{"formula": "Bi2MnRuO8", "sg": "Cmmm", "xc": "r²SCAN+U", "lattice vibrational free energy at 50 K [meV atom⁻¹]": 58, "lattice vibrational free energy at 100 K [meV atom⁻¹]": 56, "lattice vibrational free energy at 200 K [meV atom⁻¹]": 46, "lattice vibrational free energy at 298 K [meV atom⁻¹]": 27, "lattice vibrational free energy at 600 K [meV atom⁻¹]": -67, "lattice vibrational free energy at 1000 K [meV atom⁻¹]": -249}
{"formula": "blödite-type Na2Mn(SO4)2·4H2O", "xc": "r²SCAN+U", "lattice vibrational free energy at 50 K [meV atom⁻¹]": 156, "lattice vibrational free energy at 100 K [meV atom⁻¹]": 155, "lattice vibrational free energy at 200 K [meV atom⁻¹]": 147, "lattice vibrational free energy at 298 K [meV atom⁻¹]": 133, "lattice vibrational free energy at 600 K [meV atom⁻¹]": 65, "lattice vibrational free energy at 1000 K [meV atom⁻¹]": -70}
{"formula": "trigonal MnLaSbO6", "sg": "#149", "xc": "r²SCAN+U", "lattice vibrational free energy at 50 K [meV atom⁻¹]": 70, "lattice vibrational free energy at 100 K [meV atom⁻¹]": 69, "lattice vibrational free energy at 200 K [meV atom⁻¹]": 60, "lattice vibrational free energy at 298 K [meV atom⁻¹]": 44, "lattice vibrational free energy at 600 K [meV atom⁻¹]": -39, "lattice vibrational free energy at 1000 K [meV atom⁻¹]": -204}
{"formula": "half-Heusler BiNiTm", "xc": "r2SCAN", "lattice vibrational free energy at 50 K [meV atom⁻¹]": 22, "lattice vibrational free energy at 100 K [meV atom⁻¹]": 17, "lattice vibrational free energy at 200 K [meV atom⁻¹]": -7, "lattice vibrational free energy at 298 K [meV atom⁻¹]": -43, "lattice vibrational free energy at 600 K [meV atom⁻¹]": -197, "lattice vibrational free energy at 1000 K [meV atom⁻¹]": -461}
{"formula": "Cu2CdSiSe4", "sg": "I-42m", "xc": "r2SCAN", "lattice vibrational free energy at 50 K [meV atom⁻¹]": 29, "lattice vibrational free energy at 100 K [meV atom⁻¹]": 24, "lattice vibrational free energy at 200 K [meV atom⁻¹]": 2, "lattice vibrational free energy at 298 K [meV atom⁻¹]": -31, "lattice vibrational free energy at 600 K [meV atom⁻¹]": -176, "lattice vibrational free energy at 1000 K [meV atom⁻¹]": -426}
{"formula": "rhombohedral magnesium manganese oxide (MgMnO2)", "sg": "#166", "xc": "r²SCAN+U", "lattice vibrational free energy at 50 K [meV atom⁻¹]": 61, "lattice vibrational free energy at 100 K [meV atom⁻¹]": 60, "lattice vibrational free energy at 200 K [meV atom⁻¹]": 53, "lattice vibrational free energy at 298 K [meV atom⁻¹]": 38, "lattice vibrational free energy at 600 K [meV atom⁻¹]": -45, "lattice vibrational free energy at 1000 K [meV atom⁻¹]": -212}
{"formula": "orthorhombic calcium zinc arsenide (Ca2ZnAs2)", "sg": "#36", "xc": "r2SCAN", "lattice vibrational free energy at 50 K [meV atom⁻¹]": 28, "lattice vibrational free energy at 100 K [meV atom⁻¹]": 24, "lattice vibrational free energy at 200 K [meV atom⁻¹]": 4, "lattice vibrational free energy at 298 K [meV atom⁻¹]": -26, "lattice vibrational free energy at 600 K [meV atom⁻¹]": -165, "lattice vibrational free energy at 1000 K [meV atom⁻¹]": -408}
{"formula": "tetragonal Zn4O3S", "sg": "#121", "xc": "r2SCAN", "lattice vibrational free energy at 50 K [meV atom⁻¹]": 53, "lattice vibrational free energy at 100 K [meV atom⁻¹]": 50, "lattice vibrational free energy at 200 K [meV atom⁻¹]": 38, "lattice vibrational free energy at 298 K [meV atom⁻¹]": 18, "lattice vibrational free energy at 600 K [meV atom⁻¹]": -85, "lattice vibrational free energy at 1000 K [meV atom⁻¹]": -277}
{"formula": "monoclinic Ca2P2Se6", "sg": "#14", "xc": "r2SCAN", "lattice vibrational free energy at 50 K [meV atom⁻¹]": 33, "lattice vibrational free energy at 100 K [meV atom⁻¹]": 29, "lattice vibrational free energy at 200 K [meV atom⁻¹]": 7, "lattice vibrational free energy at 298 K [meV atom⁻¹]": -24, "lattice vibrational free energy at 600 K [meV atom⁻¹]": -163, "lattice vibrational free energy at 1000 K [meV atom⁻¹]": -405}
{"formula": "rhombohedral aluminum rhodium fluoride (AlRhF6)", "sg": "#148", "xc": "r2SCAN", "lattice vibrational free energy at 50 K [meV atom⁻¹]": 67, "lattice vibrational free energy at 100 K [meV atom⁻¹]": 66, "lattice vibrational free energy at 200 K [meV atom⁻¹]": 58, "lattice vibrational free energy at 298 K [meV atom⁻¹]": 43, "lattice vibrational free energy at 600 K [meV atom⁻¹]": -39, "lattice vibrational free energy at 1000 K [meV atom⁻¹]": -203}
{"formula": "tetragonal magnesium fluoride (MgF2)", "sg": "#141", "xc": "r2SCAN", "lattice vibrational free energy at 50 K [meV atom⁻¹]": 60, "lattice vibrational free energy at 100 K [meV atom⁻¹]": 59, "lattice vibrational free energy at 200 K [meV atom⁻¹]": 51, "lattice vibrational free energy at 298 K [meV atom⁻¹]": 34, "lattice vibrational free energy at 600 K [meV atom⁻¹]": -53, "lattice vibrational free energy at 1000 K [meV atom⁻¹]": -225}
{"formula": "farringtonite Mg3P2O8", "xc": "r2SCAN", "lattice vibrational free energy at 50 K [meV atom⁻¹]": 93, "lattice vibrational free energy at 100 K [meV atom⁻¹]": 93, "lattice vibrational free energy at 200 K [meV atom⁻¹]": 87, "lattice vibrational free energy at 298 K [meV atom⁻¹]": 75, "lattice vibrational free energy at 600 K [meV atom⁻¹]": 8, "lattice vibrational free energy at 1000 K [meV atom⁻¹]": -133}
{"formula": "orthorhombic cesium copper chloride (Cs2CuCl4)", "sg": "#62", "xc": "r²SCAN+rVV10", "lattice vibrational free energy at 50 K [meV atom⁻¹]": 20, "lattice vibrational free energy at 100 K [meV atom⁻¹]": 12, "lattice vibrational free energy at 200 K [meV atom⁻¹]": -19, "lattice vibrational free energy at 298 K [meV atom⁻¹]": -61, "lattice vibrational free energy at 600 K [meV atom⁻¹]": -234, "lattice vibrational free energy at 1000 K [meV atom⁻¹]": -523}
{"formula": "ThCr2Si2-type Ir2YSi2", "xc": "r2SCAN", "lattice vibrational free energy at 50 K [meV atom⁻¹]": 42, "lattice vibrational free energy at 100 K [meV atom⁻¹]": 39, "lattice vibrational free energy at 200 K [meV atom⁻¹]": 25, "lattice vibrational free energy at 298 K [meV atom⁻¹]": 0.0, "lattice vibrational free energy at 600 K [meV atom⁻¹]": -115, "lattice vibrational free energy at 1000 K [meV atom⁻¹]": -327}
{"formula": "triclinic Na2Se2O7", "sg": "#2", "xc": "r2SCAN", "lattice vibrational free energy at 50 K [meV atom⁻¹]": 68, "lattice vibrational free energy at 100 K [meV atom⁻¹]": 66, "lattice vibrational free energy at 200 K [meV atom⁻¹]": 53, "lattice vibrational free energy at 298 K [meV atom⁻¹]": 33, "lattice vibrational free energy at 600 K [meV atom⁻¹]": -64, "lattice vibrational free energy at 1000 K [meV atom⁻¹]": -248}
{"formula": "rhombohedral indium sulfide (In7S10)", "sg": "#155", "xc": "r²SCAN+rVV10", "lattice vibrational free energy at 50 K [meV atom⁻¹]": 35, "lattice vibrational free energy at 100 K [meV atom⁻¹]": 30, "lattice vibrational free energy at 200 K [meV atom⁻¹]": 9, "lattice vibrational free energy at 298 K [meV atom⁻¹]": -21, "lattice vibrational free energy at 600 K [meV atom⁻¹]": -157, "lattice vibrational free energy at 1000 K [meV atom⁻¹]": -396}